With transition-state theory on optB88-vdW//r2SCAN+rVV10, we obtain for (cyclopentadienyl)tris(dimethylamido)hafnium adsorbed on a full inhibitor layer of pivalic acid (bound by tBuCOOH + OH* → C5H9O2* + H2O; 2.8 per nm²), less one molecule per cell, on OH-terminated amorphous SiO2 (4.1 OH nm⁻²) (supercell area of 1.45 nm²) (remark: not checked against measurements; one patch of a glass that a learned potential made; the slab has a lower form; with estimated vibrations) an activation energy for molecular desorption from the Arrhenius equation at 250 °C of 1.28 eV, a log10 of the molecular desorption rate constant in s⁻¹ at 150 °C of 3.9, a log10 of the molecular desorption rate constant in s⁻¹ at 250 °C of 6.8 and a log10 of the molecular desorption rate constant in s⁻¹ at 350 °C of 8.8.